Calculated properties

Crystal & Method & Remark & Hole barrier [eV] \\
\hline
Fm-3m Ir(111) on P-3m1 SrMg2Bi2(0001) & r2SCAN+rVV10 with HSE06 band edges & this method failed a lab check: a barrier's change between two metals on one substrate & 0.34 \\